LaPtAlSi2 in I4mm
functional: BLYP
formation enthalpy: -0.7 eV per atom

Mg2ZnSSe2 in P3m1
functional: r²SCAN
formation enthalpy: -1.3 eV per atom